DFT results

Formula, Space group, System, Theory, Remark, Result, experimental value
tetragonal sodium tetrahydroaluminate, -, temperature: 300, "Boltzmann equation in PET-OMat, on a structure that the potential relaxed and DFT didn't", -, "mean lattice thermal conductivity κ_L at 300 K (BTE, machine learning potential) 2.13 W/m-K; κ_L along the highest-κ_L direction (BTE, MLIP, 300 K) 2.30 W/m-K; smallest principal value of the MLIP-based BTE lattice thermal conductivity tensor at 300 K 1.77 W/m-K; highest-to-lowest directional ratio of lattice thermal conductivity κ_l at 300 K obtained by solving the BTE with a machine learning potential (MLP) 1.30; average lattice thermal conductivity without isotope scattering at 300 K from the Boltzmann transport equation with a machine-learned interatomic potential 2.13 W/m-K; mean relative phonon linewidth at 300 K (BTE, machine-learning potential) 4.00 %", -
Y5Pt2O12 (yttrium platinum oxide), "C2/m, monoclinic", temperature: 300, "Boltzmann equation in PET-OMat, on a structure that the potential relaxed and DFT didn't", "without scattering by electrons or spins; metallic, and in good metals electrons carry most of the heat; the lattice part leaves out scattering by electrons, so may be too high", "mean lattice thermal conductivity κ_L at 300 K (BTE, machine learning potential) 7.07 W/m-K; κ_L along the highest-κ_L direction (BTE, MLIP, 300 K) 9.71 W/m-K; smallest principal value of the MLIP-based BTE lattice thermal conductivity tensor at 300 K 5.15 W/m-K; highest-to-lowest directional ratio of lattice thermal conductivity κ_l at 300 K obtained by solving the BTE with a machine learning potential (MLP) 1.88; average lattice thermal conductivity without isotope scattering at 300 K from the Boltzmann transport equation with a machine-learned interatomic potential 7.08 W/m-K; BTE-calculated a-axis lattice thermal conductivity κ_L at T = 300 K using a machine learning potential (MLP) 6.16 W/m-K", -
trimagnesium dinitride, "Ia-3, cubic", "temperature: 300, grain: 50", "Boltzmann equation in PET-MAD, on a structure that the potential relaxed and DFT didn't", -, "mean lattice thermal conductivity κ_L at 300 K (BTE, machine learning potential) 14.23 W/m-K; κ_L along the highest-κ_L direction (BTE, MLIP, 300 K) 14.23 W/m-K; smallest principal value of the MLIP-based BTE lattice thermal conductivity tensor at 300 K 14.23 W/m-K; highest-to-lowest directional ratio of lattice thermal conductivity κ_l at 300 K obtained by solving the BTE with a machine learning potential (MLP) 1.00; average lattice thermal conductivity without isotope scattering at 300 K from the Boltzmann transport equation with a machine-learned interatomic potential 14.52 W/m-K; mean relative phonon linewidth at 300 K (BTE, machine-learning potential) 1.16 %", -
CdAlSbTe, R3m, temperature: 300, "Boltzmann equation in PET-MAD, on a structure that the potential relaxed and DFT didn't", -, "mean lattice thermal conductivity κ_L at 300 K (BTE, machine learning potential) 8.39 W/m-K; κ_L along the highest-κ_L direction (BTE, MLIP, 300 K) 9.23 W/m-K; smallest principal value of the MLIP-based BTE lattice thermal conductivity tensor at 300 K 6.72 W/m-K; highest-to-lowest directional ratio of lattice thermal conductivity κ_l at 300 K obtained by solving the BTE with a machine learning potential (MLP) 1.37; average lattice thermal conductivity without isotope scattering at 300 K from the Boltzmann transport equation with a machine-learned interatomic potential 8.56 W/m-K; mean relative phonon linewidth at 300 K (BTE, machine-learning potential) 0.89 %", -
Ga2AgAsSe2, "I-4m2, tetragonal", temperature: 300, "Boltzmann equation in PET-MAD, on a structure that the potential relaxed and DFT didn't", -, "mean lattice thermal conductivity κ_L at 300 K (BTE, machine learning potential) 2.12 W/m-K; κ_L along the highest-κ_L direction (BTE, MLIP, 300 K) 2.60 W/m-K; smallest principal value of the MLIP-based BTE lattice thermal conductivity tensor at 300 K 1.16 W/m-K; highest-to-lowest directional ratio of lattice thermal conductivity κ_l at 300 K obtained by solving the BTE with a machine learning potential (MLP) 2.25; average lattice thermal conductivity without isotope scattering at 300 K from the Boltzmann transport equation with a machine-learned interatomic potential 2.14 W/m-K; mean relative phonon linewidth at 300 K (BTE, machine-learning potential) 3.01 %", -
spinel nickel orthogermanate, -, temperature: 300, "Boltzmann equation in PET-OMat, on a structure that the potential relaxed and DFT didn't", without scattering by spins, "mean lattice thermal conductivity κ_L at 300 K (BTE, machine learning potential) 28.22 W/m-K; κ_L along the highest-κ_L direction (BTE, MLIP, 300 K) 28.22 W/m-K; smallest principal value of the MLIP-based BTE lattice thermal conductivity tensor at 300 K 28.22 W/m-K; highest-to-lowest directional ratio of lattice thermal conductivity κ_l at 300 K obtained by solving the BTE with a machine learning potential (MLP) 1.00; average lattice thermal conductivity without isotope scattering at 300 K from the Boltzmann transport equation with a machine-learned interatomic potential 29.49 W/m-K; BTE-calculated a-axis lattice thermal conductivity κ_L at T = 300 K using a machine learning potential (MLP) 28.22 W/m-K", -
zinc gallium oxide, "Fd-3m, cubic", temperature: 300, "Boltzmann equation in PET-OMat, on a structure that the potential relaxed and DFT didn't", -, "mean lattice thermal conductivity κ_L at 300 K (BTE, machine learning potential) 18.43 W/m-K; κ_L along the highest-κ_L direction (BTE, MLIP, 300 K) 18.43 W/m-K; smallest principal value of the MLIP-based BTE lattice thermal conductivity tensor at 300 K 18.43 W/m-K; highest-to-lowest directional ratio of lattice thermal conductivity κ_l at 300 K obtained by solving the BTE with a machine learning potential (MLP) 1.00; average lattice thermal conductivity without isotope scattering at 300 K from the Boltzmann transport equation with a machine-learned interatomic potential 18.70 W/m-K; mean relative phonon linewidth at 300 K (BTE, machine-learning potential) 1.74 %", "thermal conductivity 22.1 W/(m K) (spinel, single crystal, 298 K)"
SrCu2O4 (strontium copper oxide), "I41/a, tetragonal", temperature: 300, "Boltzmann equation in PET-MAD, on a structure that the potential relaxed and DFT didn't", -, "mean lattice thermal conductivity κ_L at 300 K (BTE, machine learning potential) 12.46 W/m-K; κ_L along the highest-κ_L direction (BTE, MLIP, 300 K) 12.47 W/m-K; smallest principal value of the MLIP-based BTE lattice thermal conductivity tensor at 300 K 12.43 W/m-K; highest-to-lowest directional ratio of lattice thermal conductivity κ_l at 300 K obtained by solving the BTE with a machine learning potential (MLP) 1.00; average lattice thermal conductivity without isotope scattering at 300 K from the Boltzmann transport equation with a machine-learned interatomic potential 12.54 W/m-K; mean relative phonon linewidth at 300 K (BTE, machine-learning potential) 1.39 %", -
copper(II) orthovanadate, "P-1, triclinic", temperature: 300, "Boltzmann equation in PET-OMAD, on a structure that the potential relaxed and DFT didn't", -, "mean lattice thermal conductivity κ_L at 300 K (BTE, machine learning potential) 2.61 W/m-K; κ_L along the highest-κ_L direction (BTE, MLIP, 300 K) 3.55 W/m-K; smallest principal value of the MLIP-based BTE lattice thermal conductivity tensor at 300 K 1.75 W/m-K; highest-to-lowest directional ratio of lattice thermal conductivity κ_l at 300 K obtained by solving the BTE with a machine learning potential (MLP) 2.03; average lattice thermal conductivity without isotope scattering at 300 K from the Boltzmann transport equation with a machine-learned interatomic potential 2.61 W/m-K; mean relative phonon linewidth at 300 K (BTE, machine-learning potential) 6.10 %", -
ordered Cd0.8Zn0.2Te, "I-4, tetragonal", "temperature: 300, grain: 20", "Boltzmann equation in PET-MAD, on a structure that the potential relaxed and DFT didn't", -, "mean lattice thermal conductivity κ_L at 300 K (BTE, machine learning potential) 4.52 W/m-K; κ_L along the highest-κ_L direction (BTE, MLIP, 300 K) 4.64 W/m-K; smallest principal value of the MLIP-based BTE lattice thermal conductivity tensor at 300 K 4.27 W/m-K; highest-to-lowest directional ratio of lattice thermal conductivity κ_l at 300 K obtained by solving the BTE with a machine learning potential (MLP) 1.09; average lattice thermal conductivity without isotope scattering at 300 K from the Boltzmann transport equation with a machine-learned interatomic potential 4.56 W/m-K; mean relative phonon linewidth at 300 K (BTE, machine-learning potential) 2.03 %", -
AgMgInSe3 (silver magnesium indium selenide), "Cm, monoclinic", temperature: 300, "Boltzmann equation in PET-MAD, on a structure that the potential relaxed and DFT didn't", -, "mean lattice thermal conductivity κ_L at 300 K (BTE, machine learning potential) 1.40 W/m-K; average lattice thermal conductivity without isotope scattering at 300 K from the Boltzmann transport equation with a machine-learned interatomic potential 1.42 W/m-K; mean relative phonon linewidth at 300 K (BTE, machine-learning potential) 4.30 %; κ_C/(κ_P + κ_C) at 300 K (phonon BTE, ML potential) 6.00 %; relative contribution of four-phonon processes to the scattering of heat-carrying modes at 300 K, from the Boltzmann transport equation with a machine-learned potential 27.0 %; phonon mean free path at 50% cumulative lattice thermal conductivity at 300 K (BTE, machine-learning potential) 29.8 nm", -
stannous sulfide, "Pnma, orthorhombic", temperature: 300, "Boltzmann equation in PET-MAD, on a structure that the potential relaxed and DFT didn't", -, "mean lattice thermal conductivity κ_L at 300 K (BTE, machine learning potential) 2.27 W/m-K; κ_L along the highest-κ_L direction (BTE, MLIP, 300 K) 4.04 W/m-K; smallest principal value of the MLIP-based BTE lattice thermal conductivity tensor at 300 K 0.961 W/m-K; highest-to-lowest directional ratio of lattice thermal conductivity κ_l at 300 K obtained by solving the BTE with a machine learning potential (MLP) 4.21; average lattice thermal conductivity without isotope scattering at 300 K from the Boltzmann transport equation with a machine-learned interatomic potential 2.31 W/m-K; mean relative phonon linewidth at 300 K (BTE, machine-learning potential) 2.42 %", "thermal conductivity 3.03 W/(m K) (single crystal, 298 K, lattice part, before Se alloying)"
scheelite-type calcium molybdenum oxide, "I41/a, tetragonal", temperature: 300, "Boltzmann equation in PET-MAD, on a structure that the potential relaxed and DFT didn't", -, "mean lattice thermal conductivity κ_L at 300 K (BTE, machine learning potential) 3.49 W/m-K; κ_L along the highest-κ_L direction (BTE, MLIP, 300 K) 3.65 W/m-K; smallest principal value of the MLIP-based BTE lattice thermal conductivity tensor at 300 K 3.16 W/m-K; highest-to-lowest directional ratio of lattice thermal conductivity κ_l at 300 K obtained by solving the BTE with a machine learning potential (MLP) 1.16; average lattice thermal conductivity without isotope scattering at 300 K from the Boltzmann transport equation with a machine-learned interatomic potential 3.54 W/m-K; mean relative phonon linewidth at 300 K (BTE, machine-learning potential) 2.48 %", thermal conductivity 3.97 W/(m K) (298 K)
AgIn5Se8 (silver indium selenide), "P-42m, tetragonal", temperature: 300, "Boltzmann equation in PET-MAD, on a structure that the potential relaxed and DFT didn't", -, "mean lattice thermal conductivity κ_L at 300 K (BTE, machine learning potential) 1.96 W/m-K; κ_L along the highest-κ_L direction (BTE, MLIP, 300 K) 2.43 W/m-K; smallest principal value of the MLIP-based BTE lattice thermal conductivity tensor at 300 K 1.02 W/m-K; highest-to-lowest directional ratio of lattice thermal conductivity κ_l at 300 K obtained by solving the BTE with a machine learning potential (MLP) 2.38; average lattice thermal conductivity without isotope scattering at 300 K from the Boltzmann transport equation with a machine-learned interatomic potential 1.98 W/m-K; mean relative phonon linewidth at 300 K (BTE, machine-learning potential) 2.23 %", -
Sr2RuH6 (strontium ruthenium hydride), "Fm-3m, cubic", temperature: 300, "Boltzmann equation in PET-MAD, on a structure that the potential relaxed and DFT didn't", -, "mean lattice thermal conductivity κ_L at 300 K (BTE, machine learning potential) 16.77 W/m-K; κ_L along the highest-κ_L direction (BTE, MLIP, 300 K) 16.77 W/m-K; smallest principal value of the MLIP-based BTE lattice thermal conductivity tensor at 300 K 16.77 W/m-K; highest-to-lowest directional ratio of lattice thermal conductivity κ_l at 300 K obtained by solving the BTE with a machine learning potential (MLP) 1.00; average lattice thermal conductivity without isotope scattering at 300 K from the Boltzmann transport equation with a machine-learned interatomic potential 17.95 W/m-K; mean relative phonon linewidth at 300 K (BTE, machine-learning potential) 3.94 %", -
SrGeTeO6, "P312, trigonal", temperature: 300, "Boltzmann equation in PET-MAD, on a structure that the potential relaxed and DFT didn't", -, "mean lattice thermal conductivity κ_L at 300 K (BTE, machine learning potential) 9.46 W/m-K; κ_L along the highest-κ_L direction (BTE, MLIP, 300 K) 11.47 W/m-K; smallest principal value of the MLIP-based BTE lattice thermal conductivity tensor at 300 K 5.46 W/m-K; highest-to-lowest directional ratio of lattice thermal conductivity κ_l at 300 K obtained by solving the BTE with a machine learning potential (MLP) 2.10; average lattice thermal conductivity without isotope scattering at 300 K from the Boltzmann transport equation with a machine-learned interatomic potential 9.64 W/m-K; mean relative phonon linewidth at 300 K (BTE, machine-learning potential) 1.10 %", -
double perovskite MoNiBa2O6, -, temperature: 300, "Boltzmann equation in PET-OMat, on a structure that the potential relaxed and DFT didn't", without scattering by spins, "mean lattice thermal conductivity κ_L at 300 K (BTE, machine learning potential) 5.67 W/m-K; κ_L along the highest-κ_L direction (BTE, MLIP, 300 K) 5.67 W/m-K; smallest principal value of the MLIP-based BTE lattice thermal conductivity tensor at 300 K 5.67 W/m-K; highest-to-lowest directional ratio of lattice thermal conductivity κ_l at 300 K obtained by solving the BTE with a machine learning potential (MLP) 1.00; average lattice thermal conductivity without isotope scattering at 300 K from the Boltzmann transport equation with a machine-learned interatomic potential 5.76 W/m-K; BTE-calculated a-axis lattice thermal conductivity κ_L at T = 300 K using a machine learning potential (MLP) 5.67 W/m-K", -
TiV2O4 (titanium vanadium oxide), "Fd-3m, cubic", temperature: 300, "Boltzmann equation in PET-OMat, on a structure that the potential relaxed and DFT didn't", without scattering by spins, "mean lattice thermal conductivity κ_L at 300 K (BTE, machine learning potential) 26.57 W/m-K; κ_L along the highest-κ_L direction (BTE, MLIP, 300 K) 26.57 W/m-K; smallest principal value of the MLIP-based BTE lattice thermal conductivity tensor at 300 K 26.57 W/m-K; highest-to-lowest directional ratio of lattice thermal conductivity κ_l at 300 K obtained by solving the BTE with a machine learning potential (MLP) 1.00; average lattice thermal conductivity without isotope scattering at 300 K from the Boltzmann transport equation with a machine-learned interatomic potential 26.71 W/m-K; BTE-calculated a-axis lattice thermal conductivity κ_L at T = 300 K using a machine learning potential (MLP) 26.57 W/m-K", -
ordered Cd0.8Zn0.2S, "I-4, tetragonal", temperature: 300, "Boltzmann equation in PET-MAD, on a structure that the potential relaxed and DFT didn't", -, "mean lattice thermal conductivity κ_L at 300 K (BTE, machine learning potential) 7.84 W/m-K; κ_L along the highest-κ_L direction (BTE, MLIP, 300 K) 7.98 W/m-K; smallest principal value of the MLIP-based BTE lattice thermal conductivity tensor at 300 K 7.57 W/m-K; highest-to-lowest directional ratio of lattice thermal conductivity κ_l at 300 K obtained by solving the BTE with a machine learning potential (MLP) 1.06; average lattice thermal conductivity without isotope scattering at 300 K from the Boltzmann transport equation with a machine-learned interatomic potential 8.05 W/m-K; mean relative phonon linewidth at 300 K (BTE, machine-learning potential) 0.99 %", -
TlAgCdTe3 (thallium silver cadmium telluride), "Cm, monoclinic", temperature: 300, "Boltzmann equation in PET-OMat, on a structure that the potential relaxed and DFT didn't", without scattering by electrons, "mean lattice thermal conductivity κ_L at 300 K (BTE, machine learning potential) 1.77 W/m-K; κ_L along the highest-κ_L direction (BTE, MLIP, 300 K) 1.86 W/m-K; smallest principal value of the MLIP-based BTE lattice thermal conductivity tensor at 300 K 1.67 W/m-K; highest-to-lowest directional ratio of lattice thermal conductivity κ_l at 300 K obtained by solving the BTE with a machine learning potential (MLP) 1.12; average lattice thermal conductivity without isotope scattering at 300 K from the Boltzmann transport equation with a machine-learned interatomic potential 1.77 W/m-K; BTE-calculated a-axis lattice thermal conductivity κ_L at T = 300 K using a machine learning potential (MLP) 1.74 W/m-K", -
AgIn2PS2, I-4m2, temperature: 300, "Boltzmann equation in PET-MAD, on a structure that the potential relaxed and DFT didn't", -, "mean lattice thermal conductivity κ_L at 300 K (BTE, machine learning potential) 1.28 W/m-K; κ_L along the highest-κ_L direction (BTE, MLIP, 300 K) 1.61 W/m-K; smallest principal value of the MLIP-based BTE lattice thermal conductivity tensor at 300 K 0.61 W/m-K; highest-to-lowest directional ratio of lattice thermal conductivity κ_l at 300 K obtained by solving the BTE with a machine learning potential (MLP) 2.62; average lattice thermal conductivity without isotope scattering at 300 K from the Boltzmann transport equation with a machine-learned interatomic potential 1.28 W/m-K; mean relative phonon linewidth at 300 K (BTE, machine-learning potential) 3.74 %", -
magnesium silicon nitride, "Pna21, orthorhombic", temperature: 300, "Boltzmann equation in PET-MAD, on a structure that the potential relaxed and DFT didn't", -, "mean lattice thermal conductivity κ_L at 300 K (BTE, machine learning potential) 48.49 W/m-K; κ_L along the highest-κ_L direction (BTE, MLIP, 300 K) 49.80 W/m-K; smallest principal value of the MLIP-based BTE lattice thermal conductivity tensor at 300 K 46.35 W/m-K; highest-to-lowest directional ratio of lattice thermal conductivity κ_l at 300 K obtained by solving the BTE with a machine learning potential (MLP) 1.07; average lattice thermal conductivity without isotope scattering at 300 K from the Boltzmann transport equation with a machine-learned interatomic potential 50.54 W/m-K; mean relative phonon linewidth at 300 K (BTE, machine-learning potential) 0.47 %", -
MgHfO3, R-3, temperature: 300, "Boltzmann equation in PET-MAD, on a structure that the potential relaxed and DFT didn't", -, "mean lattice thermal conductivity κ_L at 300 K (BTE, machine learning potential) 8.51 W/m-K; κ_L along the highest-κ_L direction (BTE, MLIP, 300 K) 8.68 W/m-K; smallest principal value of the MLIP-based BTE lattice thermal conductivity tensor at 300 K 8.43 W/m-K; highest-to-lowest directional ratio of lattice thermal conductivity κ_l at 300 K obtained by solving the BTE with a machine learning potential (MLP) 1.03; average lattice thermal conductivity without isotope scattering at 300 K from the Boltzmann transport equation with a machine-learned interatomic potential 8.57 W/m-K; mean relative phonon linewidth at 300 K (BTE, machine-learning potential) 1.85 %", -
Y2ZrO5, Pnma, temperature: 300, "Boltzmann equation in PET-MAD, on a structure that the potential relaxed and DFT didn't", -, "mean lattice thermal conductivity κ_L at 300 K (BTE, machine learning potential) 6.84 W/m-K; κ_L along the highest-κ_L direction (BTE, MLIP, 300 K) 8.51 W/m-K; smallest principal value of the MLIP-based BTE lattice thermal conductivity tensor at 300 K 5.32 W/m-K; highest-to-lowest directional ratio of lattice thermal conductivity κ_l at 300 K obtained by solving the BTE with a machine learning potential (MLP) 1.60; average lattice thermal conductivity without isotope scattering at 300 K from the Boltzmann transport equation with a machine-learned interatomic potential 6.86 W/m-K; mean relative phonon linewidth at 300 K (BTE, machine-learning potential) 1.98 %", -
indium sesquitelluride, "R3m, rhombohedral", temperature: 300, "Boltzmann equation in PET-MAD, on a structure that the potential relaxed and DFT didn't", -, "mean lattice thermal conductivity κ_L at 300 K (BTE, machine learning potential) 1.14 W/m-K; κ_L along the highest-κ_L direction (BTE, MLIP, 300 K) 1.48 W/m-K; smallest principal value of the MLIP-based BTE lattice thermal conductivity tensor at 300 K 0.46 W/m-K; highest-to-lowest directional ratio of lattice thermal conductivity κ_l at 300 K obtained by solving the BTE with a machine learning potential (MLP) 3.23; average lattice thermal conductivity without isotope scattering at 300 K from the Boltzmann transport equation with a machine-learned interatomic potential 1.14 W/m-K; mean relative phonon linewidth at 300 K (BTE, machine-learning potential) 4.35 %", "In2Te3 (β, sphalerite, F-43m): thermal conductivity 0.695 W/(m K) (300 K, lattice part)"
Ca4CdO5 (calcium cadmium oxide), "R-3m, rhombohedral", temperature: 300, "Boltzmann equation in PET-MAD, on a structure that the potential relaxed and DFT didn't", -, "mean lattice thermal conductivity κ_L at 300 K (BTE, machine learning potential) 7.71 W/m-K; κ_L along the highest-κ_L direction (BTE, MLIP, 300 K) 9.53 W/m-K; smallest principal value of the MLIP-based BTE lattice thermal conductivity tensor at 300 K 4.08 W/m-K; highest-to-lowest directional ratio of lattice thermal conductivity κ_l at 300 K obtained by solving the BTE with a machine learning potential (MLP) 2.33; average lattice thermal conductivity without isotope scattering at 300 K from the Boltzmann transport equation with a machine-learned interatomic potential 7.89 W/m-K; mean relative phonon linewidth at 300 K (BTE, machine-learning potential) 2.20 %", -
Ge5Te6, R-3m, "temperature: 300, grain: 20", "Boltzmann equation in PET-MAD, on a structure that the potential relaxed and DFT didn't", "without scattering by electrons; metallic, and in good metals electrons carry most of the heat; the lattice part leaves out scattering by electrons, so may be too high", "mean lattice thermal conductivity κ_L at 300 K (BTE, machine learning potential) 2.08 W/m-K; κ_L along the highest-κ_L direction (BTE, MLIP, 300 K) 2.86 W/m-K; average lattice thermal conductivity without isotope scattering at 300 K from the Boltzmann transport equation with a machine-learned interatomic potential 2.12 W/m-K; direction-averaged κ_L for 20 nm grains at 300 K from the phonon BTE with an MLIP 1.29 W/m-K", -
barium polonide, "Fm-3m, cubic", temperature: 300, "Boltzmann equation in PET-MAD, on a structure that the potential relaxed and DFT didn't", -, "mean lattice thermal conductivity κ_L at 300 K (BTE, machine learning potential) 5.48 W/m-K; κ_L along the highest-κ_L direction (BTE, MLIP, 300 K) 5.48 W/m-K; smallest principal value of the MLIP-based BTE lattice thermal conductivity tensor at 300 K 5.48 W/m-K; highest-to-lowest directional ratio of lattice thermal conductivity κ_l at 300 K obtained by solving the BTE with a machine learning potential (MLP) 1.00; average lattice thermal conductivity without isotope scattering at 300 K from the Boltzmann transport equation with a machine-learned interatomic potential 5.49 W/m-K; mean relative phonon linewidth at 300 K (BTE, machine-learning potential) 1.23 %", -
AlGeTe3, "P-31m, trigonal", temperature: 300, "Boltzmann equation in PET-OMAD, on a structure that the potential relaxed and DFT didn't", -, "mean lattice thermal conductivity κ_L at 300 K (BTE, machine learning potential) 2.71 W/m-K; κ_L along the highest-κ_L direction (BTE, MLIP, 300 K) 3.83 W/m-K; smallest principal value of the MLIP-based BTE lattice thermal conductivity tensor at 300 K 0.481 W/m-K; highest-to-lowest directional ratio of lattice thermal conductivity κ_l at 300 K obtained by solving the BTE with a machine learning potential (MLP) 7.96; average lattice thermal conductivity without isotope scattering at 300 K from the Boltzmann transport equation with a machine-learned interatomic potential 2.75 W/m-K; mean relative phonon linewidth at 300 K (BTE, machine-learning potential) 2.85 %", -
actinium mononitride, "P63mc, hexagonal", temperature: 300, "Boltzmann equation in PET-OMat, on a structure that the potential relaxed and DFT didn't", -, "mean lattice thermal conductivity κ_L at 300 K (BTE, machine learning potential) 27.18 W/m-K; κ_L along the highest-κ_L direction (BTE, MLIP, 300 K) 31.69 W/m-K; smallest principal value of the MLIP-based BTE lattice thermal conductivity tensor at 300 K 24.93 W/m-K; highest-to-lowest directional ratio of lattice thermal conductivity κ_l at 300 K obtained by solving the BTE with a machine learning potential (MLP) 1.27; average lattice thermal conductivity without isotope scattering at 300 K from the Boltzmann transport equation with a machine-learned interatomic potential 27.21 W/m-K; mean relative phonon linewidth at 300 K (BTE, machine-learning potential) 0.75 %", -
ordered In0.5Al0.5Sb, "P-4m2, tetragonal", "temperature: 300, grain: 20", "Boltzmann equation in PET-MAD, on a structure that the potential relaxed and DFT didn't", -, "mean lattice thermal conductivity κ_L at 300 K (BTE, machine learning potential) 13.81 W/m-K; κ_L along the highest-κ_L direction (BTE, MLIP, 300 K) 14.40 W/m-K; smallest principal value of the MLIP-based BTE lattice thermal conductivity tensor at 300 K 12.62 W/m-K; highest-to-lowest directional ratio of lattice thermal conductivity κ_l at 300 K obtained by solving the BTE with a machine learning potential (MLP) 1.14; average lattice thermal conductivity without isotope scattering at 300 K from the Boltzmann transport equation with a machine-learned interatomic potential 13.88 W/m-K; mean relative phonon linewidth at 300 K (BTE, machine-learning potential) 0.71 %", -
Ti2VO5 (titanium vanadium oxide), "C2/c, monoclinic", temperature: 300, "Boltzmann equation in PET-OMat, on a structure that the potential relaxed and DFT didn't", without scattering by spins, "mean lattice thermal conductivity κ_L at 300 K (BTE, machine learning potential) 6.52 W/m-K; κ_L along the highest-κ_L direction (BTE, MLIP, 300 K) 7.31 W/m-K; smallest principal value of the MLIP-based BTE lattice thermal conductivity tensor at 300 K 5.81 W/m-K; highest-to-lowest directional ratio of lattice thermal conductivity κ_l at 300 K obtained by solving the BTE with a machine learning potential (MLP) 1.26; average lattice thermal conductivity without isotope scattering at 300 K from the Boltzmann transport equation with a machine-learned interatomic potential 6.53 W/m-K; BTE-calculated a-axis lattice thermal conductivity κ_L at T = 300 K using a machine learning potential (MLP) 5.85 W/m-K", -